Computed values

Task: estimate the DFT (PBEsol) result for CoCuAu₄Sn₈ (P1̄).
Answer: calculated bandgap 0.00 eV

Task: estimate the r²SCAN+SOC result for a Ta_{Zr} center in ZrCu₂Sn (P6₃/mmc) (1 in 8).
Answer: average DOS within approximately ±0.4 eV of the Fermi level 0.368 states/eV per atom

Q: What does DFT-LDA give for the (112̄0) surface of RbGaPH (P3m1) (3.9 Å film)?
A: The EA is 1.36 eV.

Task: estimate the r2SCAN meta-GGA result for Sc₃PTe (P2₁/m).
Answer: lattice parameter along the a axis 6.403 Å, lattice parameter b 3.929 Å, c lattice constant 8.695 Å, ρ_calc 4.477 g/cm³, mean NN distance 2.733 Å and interaxial angle β in the conventional cell 95.67 °

Task: estimate the vdW-DF-cx result for the (100) surface of Ru3CoAl4 (I4/mmm) (8.3 Å film) (remark: doubtful: it includes the strain energy of another functional's geometry).
Answer: surface formation energy 2.77 J/m2

Task: estimate the GLLB-SC result for BaMgAsH (P3m1).
Answer: hole effective mass mh* harmonically averaged over directions 0.709 m0

Q: What does HSE06 hybrid DFT give for the (101̄0) surface of ZnBi₂O₆ (P3̄1m) (9.5 Å film)?
A: The mean NN distance is 2.040 Å, the vertical distance between the film's topmost and bottommost nuclei is 8.602 Å and the smallest interatomic separation is 1.926 Å.

Task: estimate the HSE03 result for the (100) surface of Co2Pt (Pnma) (10.3 Å film) (remark: doubtful: it includes the strain energy of another functional's geometry).
Answer: surface formation energy 1.92 J/m2